{"compound": "As4CdGeSiZn", "space_group": "I-4", "method": "HSEsol", "average volume per atom [Å^3/atom]": 22.7}
{"compound": "M'-O4TaY", "system": "rhodium replacing yttrium (Rh_Y), 1-in-4 replacement", "method": "hybrid DFT (HSE06)", "energy of substitution [eV]": 8.66}